With SCAN0, we obtain for thortveitite-type scandium pyrogermanate a calculated bandgap of 7.41 eV. With HSE, we obtain for ordered Mg0.4Zn0.6O (Cm, monoclinic) a calculated bandgap of 3.29 eV. In experiments on Mg0.4Zn0.6O (alloy, wurtzite, P63mc), the optical gap is 4.35 eV (film, 298 K, approximate, excitonic absorption edge, barrier layers, optical transmittance). Calculations on Pd4Ni (I4/mmm, tetragonal) with r²SCAN yield a calculated bandgap of 0.00 eV. Calculations on ScInSe2 (P63/mmc, hexagonal) (under biaxial strain of +2% in the (0001) plane) with optB88-vdW yield a calculated bandgap of 0.21 eV. With r2SCAN-L, we obtain for Ti3GaC (Cmcm, orthorhombic) (uniaxially strained by -1.6% along [001]) a calculated bandgap of 0.00 eV. With PBEsol+DMFT, we obtain for Nb3MoCo2 (Fmm2, orthorhombic) a calculated bandgap of 0.00 eV. Calculations on Au4AgIn (C2/m, monoclinic) (uniaxially strained by +0.8% along [001]) with r²SCAN yield a calculated bandgap of 0.00 eV. Calculations on Ba4Sn2SeS7 (P1, triclinic) with PBEsol+D3(BJ) yield a calculated bandgap of 2.05 eV.